Simulation summary

Pd6Au5Zn in Immm by DFT-PBEsol => bulk modulus 176 GPa
MgAg2I4 in I-42m, no. 121 by DFT-HSE06 => bulk modulus 11 GPa
cubic BaSnO3 in Pm-3m by CHGNet 0.3.0 (machine-learned potential) => bulk modulus 119 GPa [lab value: bulk modulus = 146 GPa (cubic, ceramic)]
In5SnSbAs2Te in P1, no. 1 by PET-OMat-S (machine-learned potential) => bulk modulus 37 GPa
Ga2Al2TeSe5 in P1, no. 1 by PET-OMat-S (machine-learned potential) => bulk modulus 27 GPa
YSe2 (yttrium diselenide) in P-1, no. 2 by DFT-PBEsol => bulk modulus 63 GPa
Mg3Y4Ru2 in P2/m, no. 10 by DFT-PBEsol => bulk modulus 50 GPa
Ti2TaNi in P4/mmm, no. 123 by DFT-PBEsol (remark: doubtful: it relaxed to a cell whose proportions differ from the given one's by over 8%) => bulk modulus 162 GPa
Zr4GeC2As in P-6m2, no. 187 by PET-OMat-S (machine-learned potential) => bulk modulus 146 GPa
Mg2Pt3Al in Cmmm, no. 65 by DFT-PBEsol => bulk modulus 154 GPa
inverse perovskite Ba3PbO by SevenNet-0 (machine-learned potential) => bulk modulus 44 GPa
Ba4BiI5 in Immm by DFT-PBEsol => bulk modulus 18 GPa
Pd6Au2Ag in C2/m, no. 12 by SevenNet-l3i5 (machine-learned potential) => bulk modulus 153 GPa
YAgS2 in P3m1, no. 156 by PET-OMat-S (machine-learned potential) => bulk modulus 60 GPa
Ta2WAl in P4/mmm, no. 123 by DFT-r2SCAN => bulk modulus 209 GPa
NiZnAl4 in I41/amd, no. 141 by DFT-PBEsol => bulk modulus 99 GPa
Sc2AgGa2 in P4/mbm, no. 127 by MACE-MPA-0 (machine-learned potential) => bulk modulus 77 GPa
Ti2Ta2Co4Al5Ni3 in Cm, no. 8 by EAM (force field) => bulk modulus 128 GPa
Ti7PtAg4 in C2/m, no. 12 by EAM (force field) (remark: doubtful: it relaxed to a cell whose proportions differ from the given one's by over 8%) => bulk modulus 109 GPa
Ag4Zn2TiGeSe8 in C2 by PET-MAD-S 1.6 (machine-learned potential) => bulk modulus 52 GPa
Mg2Hg4S2TeSe3 in P1 by DFT-PBEsol => bulk modulus 50 GPa
Pd6AlIn in Fm-3m by SevenNet-0 (machine-learned potential) => bulk modulus 160 GPa
Ag4PdSn in C2, no. 5 by DFT-PBEsol => bulk modulus 121 GPa
Pt4PdCu7 in P-3m1, no. 164 by SevenNet-l3i5 (machine-learned potential) => bulk modulus 185 GPa
Sr2IrBiO6 in P-1 by DFT-PBEsol (remark: not the ground state) => bulk modulus 129 GPa
Ti3CrN4 in R-3m, no. 166 by PET-OMat-S (machine-learned potential) => bulk modulus 250 GPa
ZrSi2C3 in Cm, no. 8 by DFT-HSE06 => bulk modulus 193 GPa
Ca2PdPtAu2Al4 in Amm2, no. 38 by DFT-PBEsol => bulk modulus 93 GPa
ScIn3Cr2O12 in Amm2, no. 38 by PET-MAD-S 1.6 (machine-learned potential) => bulk modulus 152 GPa
La6IrTe2 in P-62m, no. 189 by DFT-PBEsol => bulk modulus 57 GPa
Zr2MoAu in P4/mmm, no. 123 by PET-OMAD-S (machine-learned potential) => bulk modulus 140 GPa
CuZnGaS3 in Cm, no. 8 by DFT-PBEsol => bulk modulus 84 GPa